Simulation summary

Compound; Space group; Case; Functional; Remark; Result
Pd8SbTe2(100) surface; C2/m; d_slab = 21.4 Å; r2SCAN; -; theoretical band-gap energy 0.0 eV
MnO6Sr2Zr; Fm-3m; -; TASK; not the ground state; net magnetization 0.3 μB/atom